Calculated properties

Compound, Symmetry, Case, Functional, Nearest H–Cu separation [Å]
Cu, Fm-3m, "Ti-H pair (Ti on Cu's site and interstitial H), 108-site supercell, 4.05 Å apart, sharing 1 host neighbour, H beside 6 Cu", r2SCAN meta-GGA, 1.80